Calculations on MgP2 (Pna21) with r2SCAN+D3(BJ)-ATM (remark: doubtful: it includes the strain energy of another functional's geometry) yield a heat of formation of -0.46 eV atom⁻¹.